Calculated properties

transition-state theory on r2SCAN+rVV10 gives the reaction Hf(NO3)4 → HfN3O9* + NO3* (in which further bonds part too) on bare TiN(100) (1.16 nm² cell, gas at 10 Pa) (remark: this method missed its lab check on sticking probabilities; a lower, reacted state exists; an upper limit; no saddle was found) a log10 of the reactive sticking probability at 250 °C of 0.0.